ZnTe(110) surface, 10.9 Å thick layer by RPBE+D3(BJ) => calculated bandgap energy 1.73 eV; vs experiment: bulk ZnTe (cubic, F-43m): band gap 2.26 eV (300 K)
tetragonal LiFeP in P4/nmm, tetragonal, neutral lithium monovacancy, supercell size: 24 atoms, reference: pure elements by r²SCAN (remark: doubtful: it includes the strain energy of another functional's geometry) => defect formation energy 1.67 eV
orthorhombic ordered W0.5Mo0.5O2 in Cmmm, orthorhombic by PBEsol => unit-cell parameter a 6.954 Å, b-axis lattice constant 6.981 Å, length of lattice vector c 2.687 Å, calculated density 8.754 g cm⁻³, nearest-neighbor distance averaged over all atoms 1.961 Å, shortest nearest-neighbor distance 1.945 Å
monoclinic SnPbSi4C5Ge in Cm, monoclinic by LAK => DOS near EF (about ±0.4 eV) 0.033 states/eV per atom
monoclinic Hg3Zn2SeTe4 in Cm, monoclinic, neutral zinc monovacancy (next to 4 Te), supercell size: 30 atoms, reference: pure elements by PBE (remark: doubtful: it includes the strain energy of another functional's geometry) => defect formation energy 1.32 eV
trigonal SnPbSSe(11-20) surface in P3m1, trigonal, 8.1 Å thick layer by WC (remark: doubtful: it includes the strain energy of another functional's geometry) => E_surf 0.33 J/m²
monoclinic YSc7N8 in C2/m, monoclinic by PET-OMat-S (machine-learned potential) => E_form -1.92 eV/atom
tetragonal MoNi(101) surface in P4/mmm, tetragonal, 12.8 Å thick layer by PBEsol => DOS near EF (about ±0.2 eV) 1.008 states/eV per atom